Calculated properties

Task: estimate the HSE06 on r2SCAN geometries result for an O atom (bonded to 3 Ga; 2.88 Å from the defect) at an O vacancy holding one H (charge +1; as H on metal; the missing O was bonded to 3 Ga; nearest metals Ga at 2.0 Å, Ga at 2.0 Å, Ga at 2.2 Å, Ga at 3.1 Å and Ga at 3.3 Å) in non-crystalline Ga<sub>2</sub>O<sub>3</sub> (remark: such values missed their lab check; a learned potential made the glass).
Answer: ¹⁷O C_Q 4.92 MHz

Q: What does binary-encounter-Bethe (BEB) theory on G0W0 levels//ωB97X-D3(BJ) give for gaseous SiMe(OH)3 (name: trihydroxy(methyl)silane) (remark: not checked against measurements)?
A: The E(σ<sub>max</sub>) for electron-impact ionization is 85 eV.

Q: What does rev-vdW-DF2 give for the elementary step HCOOH* → HCO* + OH* over Mo(110) in the presence of 2.7 preadsorbed N(CH<sub>3</sub>)<sub>2</sub> species per nm² (cell cross-section 1.12 nm^2) (remark: this method missed its lab check on clean surfaces' barriers)?
A: The E<sub>a</sub> from the adsorbed reactant is 0.17 eV, the reverse barrier referenced to the products adsorbed separately is 1.77 eV and the TS energy shift, covered minus clean surface, gas-referenced is 0.04 eV.

Q: What does TASK give for the arsenic vacancy with an added hydrogen atom near the interface of Al<sub>2</sub>O<sub>3</sub> deposited on cation-terminated In<sub>0.5</sub>Ga<sub>0.5</sub>As(001) (2.0 Å beneath interface 1 in In<sub>0.5</sub>Ga<sub>0.5</sub>As, upper cation-terminated (001) In<sub>0.5</sub>Ga<sub>0.5</sub>As–Al<sub>2</sub>O<sub>3</sub> interface) (remark: one site in one model; one charge is only metastable; the passivant doesn't stay bonded at the defect; includes a wider rearrangement of the stack; its depth differs with its charge; the same calculation in HSE06 missed its lab check)?
A: The ε(+4/+2) − E<sub>VBM</sub>, In<sub>0.5</sub>Ga<sub>0.5</sub>As is -0.56 eV, the ε(+2/0) − E<sub>VBM</sub>, In<sub>0.5</sub>Ga<sub>0.5</sub>As is -0.16 eV and the ε(+1/0) − E<sub>VBM</sub>, In<sub>0.5</sub>Ga<sub>0.5</sub>As is -0.62 eV.

Q: What does B3LYP-D4/C-PCM give for the SiF<sub>3</sub>-NHSiF<sub>3</sub> + HF reaction in water (Si–N bond breaking, silicon nitride cluster model) (extra explicit waters: 3, etchant: 1 M, mechanism: associative) (remark: this method missed its lab check; ωB97M-V's Si-N barriers are far below those from measured etch rates)?
A: The increase in Gibbs energy at 25 °C across the pair of points setting the barrier in ωB97M-V is 34.4 kJ mol⁻¹.

Task: estimate the binary-encounter-Bethe (BEB) theory on Hartree-Fock orbitals with an ωB97M-V threshold result for gaseous GaH2(NH3) (name: amminedihydridogallium) (remark: this method missed its lab check).
Answer: maximum of the total ionization cross section σ<sub>ion</sub>(E) for electron collisions 7.48 Å²

Task: estimate the transition-state theory on RPBE with PBEsol's prefactor result for a single Sb adatom at a B step (with a triangular microfacet) of Hf(0001) (remark: the same calculation in r2SCAN+rVV10 missed its lab check on barriers; only a scale, as the barrier is under 3 kT).
Answer: terrace hopping rate per path at 250 °C 1.1e+11 s⁻¹ and terrace hopping rate per path at 400 °C 2.1e+11 s⁻¹

Q: What does DFT (PBEsol) give for the band of the O-H stretch of weakly hydrogen-bonded OH bonded to Si (the lower in wavenumber of 2 such; 2 modes per cell) at the reacting site before the step O-H* + MoCl5 → O-MoCl4* + HCl on SiO<sub>2</sub>(101) (α-cristobalite, 4.9 single silanols/nm²) (supercell cross-section 1.6 nm²)?
A: The average length of the bonds undergoing the stretching vibration is 0.985 angstrom.

Q: What does DFT (PBEsol) give for C diffusion along the coincidence interface between Ru (0001) and the N-terminated (111) face of TiN (16:13 heterointerface supercell, azimuthal angle 13.9°, misfit strain of 0.3% and 0.3% accommodated in TiN) (remark: the same calculation in r2SCAN missed its lab check; an idealized interface)?
A: The segregation energy relative to the most stable site in bulk Ru (negative = favourable) is -0.41 eV.

Q: What does r2SCAN+rVV10 give for the etch step *GaCl2 + Cl2(g) → *GaCl2-Cl + Cl (on 1 As), where Cl is shared with Ga (Cl2 splitting its Cl-Cl bond; once the site has reacted with 2 Cl2) on bare GaAs(110) (1.35 nm² cell) (remark: the molecule first splits at other atoms; the saddle covers only a later part of the step)?
A: The change in outward dipole moment per cell from the initial surface to the transition state is -0.11 e Å.

Q: What does r2SCAN-D4/SMD//B3LYP-D4 give for the aqueous cleavage of the Si-O bond of SiF3-OSO2OH (a cluster model of SiO2 in sulfuric acid) by water (helped by H3PO4) (extra explicit waters: 3, etchant: 1 M, mechanism: associative) (remark: this method missed its lab check; a lower path may exist)?
A: The Gibbs free energy barrier at 25 °C (largest rise from the reactants or any preceding minimum) is 29.7 kJ mol⁻¹ and the log10 k (Eyring, per bond, k in s⁻¹, 25 °C, 1 M etchant) is 7.6.

Task: estimate the optB88-vdW//rev-vdW-DF2 result for AlH(CH<sub>3</sub>)<sub>2</sub>/Al<sub>3</sub>Ti(110) (Al-terminated, Al precoverage 17.1 nm⁻²) (cell cross-section 1.4 nm^2) (remark: the same calculation in rev-vdW-DF2 missed its lab check on clean surfaces).
Answer: adsorption energy E<sub>ads</sub> (negative = bound) -1.24 eV

Q: What does RPBE//rev-vdW-DF2 give for the reaction Ni(iPr-amd)2* → Ni(iPr-amd)* + iPr-amd* on Al/Ni-terminated NiAl(110) (iPr-amd: N,N'-diisopropylacetamidinate)?
A: The E<sub>TS</sub> − E(gas-phase reactant) is 1.26 eV.

Task: estimate the optB88-vdW//rev-vdW-DF2 result for the reaction TiCpCl3(g) + 7/6 Si3H8(g) → TiSi2(s) + 3/2 SiCl2(g) + 5/2 C2H2(g) + 14/3 H2(g) (remark: this method missed its lab check, putting depositions too far uphill).
Answer: reaction energy (electronic) 7.88 eV, free energy of reaction, ΔG<sub>r</sub>, at 200 °C and a partial pressure of 1 bar for each gas 3.38 eV, free energy of reaction, ΔG<sub>r</sub>, at 300 °C and a partial pressure of 1 bar for each gas 2.55 eV and free energy of reaction, ΔG<sub>r</sub>, at 400 °C and a partial pressure of 1 bar for each gas 1.72 eV

Task: estimate the HSE06 hybrid DFT result for an N DB (two Si backbonds) + H near the Si<sub>3</sub>N<sub>4</sub>/Si(001) interface (3.3 angstroms inside the Si<sub>3</sub>N<sub>4</sub> (amorphous) from interface 2) (remark: one site in one model; a lower structure may be missing; not checked against measurements).
Answer: ΔE<sub>pass</sub> (molecular H<sub>2</sub> reference, E<sub>F</sub> at Si midgap, negative if exothermic) -1.71 eV

Q: What does RPBE on rescaled rev-vdW-DF2 geometries give for Ir in place of one Si atom 1.5 Å below the Si-terminated IrSi(011) surface (axes b < a < c) (remark: the same calculation in rev-vdW-DF2 missed its lab check on pure metals; a whole plane shifted sideways, so it may depend on the slab's size; reference state: a whole plane shifted sideways, so it may depend on the slab's size)?
A: The impurity segregation energy, E(this site) − E(same site type 4.5 Å deep) is -0.47 eV.

Q: What does r2SCAN+rVV10 give for one Ar atom in glassy HfAl<sub>2</sub>O<sub>5</sub> (at one cell's bottleneck, in a ring of 4 Al, 2 Hf and 6 O atoms, centred 1.37 Å from the nearest atom of the undisturbed glass, closest contact Ar to Al 2.30 Å) (remark: a learned potential made the glass; bonds of the glass change; the top is approximate, as no saddle converged)?
A: The hop distance over the barrier is 4.2 angstrom, the maximum net displacement of a glass atom in the jump over the barrier is 1.3 angstrom, the single-jump E<sub>a</sub> from the less stable side (coarser settings) is 2.74 eV and the energy barrier for that single jump from its lower-energy side at coarser settings is 3.23 eV.

Q: What does r2SCAN on HSE06 geometries give for the Y–H complex (Y<sub>Zr</sub>–H<sub>i</sub>) in ZrSiO<sub>4</sub> (I4<sub>1</sub>/amd, tetragonal) (charge -1, spin 1/2, about C1 symmetry, nucleus: Zr with 8 O at 2.16 to 2.35 Å and 1 H at 2.55 Å, with the most spin) (remark: hardly checked against measurements for such a metal; this charge is never the stable one; much of the isotropic part may be the PAW potential's error; the isotropic part is numerically unsure by about 3 MHz; the orbital term is left out, and may be large; the isotropic part lacks core polarization; in a test radical the isotropic part was over 25% off the all-electron value)?
A: The isotropic component of the ⁹¹Zr hyperfine tensor is 169 MHz.

Q: What does RPBE give for a Ti adatom on Au(100) (remark: the same calculation in r2SCAN+rVV10 missed its lab check on barriers; the adatom is metastable, as it's lower once it enters or rearranges the surface; functionals disagree on its spin)?
A: The minimum activation energy for surface diffusion by hopping is 1.114 eV and the activation barrier for atomic exchange between the adatom and the surface layer is 0.026 eV.

Task: estimate the rev-vdW-DF2 result for the reaction Rh(MeCp)(chd)* + O* → Rh(MeCp)* + cyclo[CH(O)CH2CH2CHCHCH]* on Rh(111) (chd: 1,3-cyclohexadiene) (remark: this method missed its lab check; only an estimate, as no saddle converged; further bonds break past the saddle).
Answer: barrier height from the separately adsorbed reactants 1.92 eV

Q: What does r2SCAN meta-GGA give for 1.3×10²¹ cm⁻³ Pb-doped SiC (polytype 4H, P63mc, C-site dopant fraction 2.78%) (ordered neutral h-site dopants, 4 Si neighbors, undoped-host lattice (r2SCAN), site sym. 3m, w/o SOC) (remark: not checked against measurements; another form is close in energy, and other methods may prefer it)?
A: The dopant-induced shift of the lowest CBM sublevel is -0.088 eV, the spectral weight of the lowest sublevel of the split CBM is 77 %, the shift of the second-lowest split CBM level upon doping is 0.093 eV and the spectral weight carried by the second-lowest level arising from the conduction-band-edge splitting is 12 %.

Q: What does r2SCAN on HSE06 geometries give for the Al–B complex (Al<sub>Si</sub>–B<sub>Si</sub>) in zircon-type HfSiO<sub>4</sub> (charge -1, spin 1/2, about Cs symmetry, nucleus: O with 1 Al at 1.73 Å and 2 Hf at 2.04 to 2.15 Å, 2.77 Å from the atom with the most spin, mean of 2 alike) (remark: in a test radical the isotropic part was over 25% off the all-electron value)?
A: The isotropic hyperfine parameter a for ¹⁷O is -3.94 MHz and the electron–nuclear dipolar coupling constant T for ¹⁷O (A∥ = A<sub>iso</sub> + 2T) is -5.03 MHz.

Task: estimate the r2SCAN meta-GGA result for an O atom (bonded to 3 In; 3.69 Å from the defect) at interstitial H (charge +1; as a hydroxyl; nearest metals Zn at 2.4 Å, Zn at 2.5 Å, Zn at 2.6 Å, Ga at 2.9 Å and Zn at 3.2 Å) in a-In–Ga–Zn–O with cation ratio In:Ga:Zn = 2:1:3 (remark: not checked against measurements; a learned potential made the glass; includes a lasting rearrangement of the glass; without the cell's charged background, about 0.2 eV higher per unit of positive charge; with the core hole its sign may differ).
Answer: initial-state contribution to the O 1s binding energy shift from the average over O atoms in the defect-free film -0.37 eV and O 1s binding energy shift in the initial-state approximation, relative to the same atom without the defect 0.15 eV

Task: estimate the PBEsol on HSE06 geometries result for a N-on-B antisite defect in c-BN (charge -1, spin 1/2, about Cs symmetry, nucleus: N with 2 N at 1.43 Å, part of the defect, 1.9 Å from the atom with the most spin).
Answer: a<sub>iso</sub>(¹⁴N) 280 MHz, ¹⁴N dipolar HFCC A<sub>dip</sub> (A∥ = A<sub>iso</sub> + 2A_dip) 17.6 MHz, ¹⁴N quadrupole coupling constant e²qQ/h -7.83 MHz and Voronoi spin population of the atom 0.393 electrons